{"compound": "the gas-phase reaction Si(OtBu)4 + NH3 → Si(NH2)(OtBu)3 + tBuOH", "method": "PBE0-D3(BJ)", "transition-state imaginary wavenumber (magnitude) [cm-1]": 916, "TS N-H bond distance (cleaving bond) [angstrom]": 1.180, "TS Si-O bond distance (cleaving bond) [angstrom]": 2.068, "d(O-H) of the forming bond in the transition state [angstrom]": 1.301, "d(Si-N) of the forming bond in the transition state [angstrom]": 1.872}
{"compound": "the gas-phase reaction AlH2Cl → AlCl + H2", "method": "PBE0-D3(BJ)", "ν_imag of the transition state (magnitude) [cm-1]": 1297, "shortest Al-H distance in the transition state (breaking bond) [Å]": 1.586, "longest Al-H distance in the transition state (breaking bond) [Å]": 1.833, "d_TS(H–H) of the forming bond [angstrom]": 1.407}